Calculated properties

[HSE06 on r2SCAN geometries] amorphous InGaZnO4 of low density (5.24 g/cm³), Zn atom (bonded to 4 O; 3.58 Å from the defect) at an O vacancy holding one H (charge +1; as H on metal; the missing O was bonded to 1 Ga and 2 Zn; nearest metals Ga at 1.9 Å, Zn at 2.1 Å, Zn at 2.2 Å, Zn at 3.0 Å and Ga at 3.0 Å) (remark: such values missed their lab check; a learned potential made the glass; includes a lasting rearrangement of the glass): ⁶⁷Zn NMR quadrupolar coupling parameter C_Q = -15.5 MHz